First-principles data

With HSE06, we obtain for the (210) surface of ZrOS [P213] (ending in O over O and S, from the bulk band edges) a VBM depth below vacuum of 7.1 eV. Calculations on the (010) surface of Ba2SrO3 [Fddd] (ending in Ba2SrO3 over Ba2SrO3, from the bulk band edges) with HSE06 yield a VBM depth below vacuum of 4.1 eV. With HSE06, we obtain for a (010)-oriented surface of monoclinic Cu₃Ga₂O₁₈Se₆ [P2₁/c, No. 14] (terminated by Cu (out of CuGa₂) over 3 O (out of 4 O), SeO, Cu, SeO (out of Se₂O), 2 O, half a layer of O and Se₂O, from the bulk band edges) a VBM depth below vacuum of 7.5 eV. With r2SCAN, we obtain for the (11-1) surface of Ba2Pd(PO4)2 [C2/m] (ending in O over P, O, O, O and Ba, from the bulk band edges) a VBM depth below vacuum of 8.1 eV. Calculations on a (112̄0)-oriented surface of rhombohedral LiO₆RuSr₃ [R3̄c, No. 167] (terminated by 2 Sr over 2 O, from the bulk band edges) with HSE06 yield a VBM depth below vacuum of 4.1 eV. With r2SCAN, we obtain for the (010) surface of BaH2TeO2F4 [Pmn21] (ending in 2 O over 2 H, from the bulk band edges) a VBM depth below vacuum of 7.2 eV. With HSE06, we obtain for the (120) surface of Ge7Si9 [P1] (ending in Ge3Si5 over Ge4Si4, from the bulk band edges) a VBM depth below vacuum of 5.1 eV. Calculations on a (101)-oriented surface of orthorhombic B₂CaO₄ [Pbcn, No. 60] (terminated by half a layer of O over BO, O, BO, 2 Ca, BO, O, BO and 2 O, from the bulk band edges) with HSE06 yield a VBM depth below vacuum of 8.2 eV.